Within r²SCAN, HfBa$_{2}$SbO$_{6}$ (Cmmm) (gap: HSE06, wavelength: 589, thickness: 500) is found to have a calculated E$_{P}$ at the smallest direct gap of 1.78 eV.
SbSiSe$_{3}$ (R-3) was studied in r2SCAN+rVV10, where its calculated E$_{P}$ at the smallest direct gap equals 0.82 eV and its calculated blueshift of the optical absorption onset from the electronic band gap equals 0.47 eV.
Within r2SCAN+rVV10, LiCaP (P4/nmm) is found to have a calculated E$_{P}$ at the smallest direct gap of 4.40 eV.
Within r2SCAN+rVV10, Cs$_{2}$SCl$_{5}$ (P4/mmm) (gap: G0W0, wavelength: 589, thickness: 500) is found to have a calculated E$_{P}$ at the smallest direct gap of 0.04 eV.
Within r2SCAN+rVV10, CsBrCl$_{4}$ (I4/mcm) is found to have a calculated E$_{P}$ at the smallest direct gap of 0.00 eV.
Within r2SCAN+rVV10, cubic ZnTe is found to have a calculated E$_{P}$ at the smallest direct gap of 15.08 eV and a calculated blueshift of the optical absorption onset from the electronic band gap of 0.05 eV.
Within r²SCAN, CsSnF3 (Pm-3m) is found to have a calculated E$_{P}$ at the smallest direct gap of 6.72 eV.
BaCdTe2 (Cmc21) was studied in r²SCAN, where its calculated E$_{P}$ at the smallest direct gap equals 1.20 eV and its calculated blueshift of the optical absorption onset from the electronic band gap equals 0.16 eV.
KGa3 (I-4m2) was studied in r²SCAN, where its calculated E$_{P}$ at the smallest direct gap equals 0.29 eV and its calculated blueshift of the optical absorption onset from the electronic band gap equals 0.11 eV.
Within r²SCAN, Zn$_{2}$Ca$_{3}$As$_{2}$H$_{4}$ (I4/mmm) is found to have a calculated E$_{P}$ at the smallest direct gap of 0.00 eV and a calculated blueshift of the optical absorption onset from the electronic band gap of 1.04 eV.
Ag2BeGeTe4 (I-4) (gap: HSE06, wavelength: 589, thickness: 500) was studied in r2SCAN+rVV10, where its calculated E$_{P}$ at the smallest direct gap equals 2.34 eV.
Ca4CdO5 (P4/nmm) was studied in r²SCAN, where its calculated E$_{P}$ at the smallest direct gap equals 0.15 eV.